Pd2Au6Al [C2/m], (100) surface, 14.1 Å film / HSE06 / calculated band-gap energy 0.00 eV
PtAuAg2 [P-6m2], (11-20) surface, 4.2 Å film / LDA / calculated band-gap energy 0.00 eV
ZrTeHI [R3m], free-standing 2D crystal, number of layers: 4 / r2SCAN+D3(BJ) / calculated band-gap energy 0.00 eV
Al₃Cr(0001) surface [P6₃/mmc], d_slab = 9.1 Å / HSE06 / calculated band-gap energy 0.00 eV